Simulation summary

Sc4AuAg2Cd (space group R-3m), uniaxial strain ∥ [0001]: +3%
functional: DFT (r2SCAN)
volume: 20.5 Å³ per atom

PbCdSTe (space group R3m), +1.5% isotropic strain within the (0001) plane
functional: hybrid DFT (HSE06)
volume: 27.5 Å³ per atom

Hf4RuRh (space group P4/mmm)
functional: WC
volume: 18.1 Å³ per atom

Co2NiGeSi2 (space group P4/mmm)
functional: DFT (r2SCAN)
volume: 11.2 Å³ per atom